crystal & symmetry & method & remark & result \\
\hline
WPd$_7$ & I4/mmm, no. 139 & r2SCAN & - & 5d-projected electron count per W site in the occupied bands 4.6; occupied W 5d band center relative to the Fermi level -3.69 eV; 4d-projected electron count per Pd site in the occupied bands 9.2; occupied Pd 4d band center relative to the Fermi level -3.10 eV \\
Na$_8$OBr$_3$Cl$_3$ & R-3m, no. 166 & r²SCAN+rVV10 & - & E$_{form}$ -1.82 eV per atom \\
CsTl$_2$Bi & Pmmn, no. 59 & r²SCAN+rVV10 & - & shortest Tl–Bi bond length 3.20 angstrom; shortest Cs–Tl bond length 3.84 angstrom \\
Cs$_8$As$_2$Te & Immm, no. 71 & r²SCAN+rVV10 & - & calculated minimum direct band gap 0.82 eV; calculated energy gap including spin-orbit interaction 0.60 eV \\
YIrP & I4$_1$md, no. 109 & r2SCAN & - & E$_{form}$ -1.34 eV per atom \\
C$_6$H$_{12}$BNO$_6$ & C222$_1$, no. 20 & r²SCAN+rVV10 & - & first-order pressure coefficient of the electronic gap -22.8 meV/GPa; calculated dE_g/d ln V 0.41 eV; calculated direct-gap volume deformation potential a$_V$ 0.41 eV; K 17.8 GPa \\
PdAu$_5$Bi$_4$ & I4, no. 79 & r2SCAN & - & shortest Au–Au bond length 2.78 angstrom; shortest Pd–Au bond length 2.82 angstrom; shortest Au–Bi bond length 2.90 angstrom \\
La$_8$Ge$_5$P & I-4, no. 82 & r2SCAN & - & Bader volume averaged over La sites 24.8 Å³; Bader volume averaged over Ge sites 35.2 Å³; Bader volume averaged over P sites 32.7 Å³ \\
Ta$_5$NbW$_6$ & Immm, no. 71 & r2SCAN & - & elastic constant C$_{11}$ 350 GPa; elastic constant C$_{12}$ 193 GPa; elastic constant C$_{13}$ 222 GPa; elastic constant C$_{22}$ 375 GPa; elastic constant C$_{23}$ 194 GPa; elastic constant C$_{33}$ 348 GPa \\
Ba10CuZn4W5O30 & P-1 & r²SCAN+U & - & V$_{zz}$(Cu) 22.3 ×10²¹ V/m²; EFG asymmetry parameter η at the Cu site 0.92; Cu quadrupolar coupling constant C$_Q$ (absolute value) 118 MHz; highest ν$_{NQR}$(Cu) 67.1 MHz \\
TiRh$_4$Zn$_2$Al & P4/mmm, no. 123 & r2SCAN & metallic, and in good metals electrons carry most of the heat & Wiedemann–Franz estimate of κ$_e$ at room temperature 110 W/m·K; K/μ 2.11; longitudinal wave velocity 6.01 km s⁻¹; transverse sound velocity 3.24 km s⁻¹; average sound speed v$_{avg}$ 3.61 km s⁻¹; θ$_D$ 452 K; κ$_L$,min 1.2 W/m·K \\
Fr$_8$I$_3$Br$_4$ & C2/m, no. 12 & r²SCAN+rVV10 & - & DOS at E$_F$ with SOC 0.09 per eV per atom \\